First-principles data

At the r²SCAN+rVV10 level, BiIn3S6 in P21/m shows a second-order elastic constant C46 of -3.2 GPa.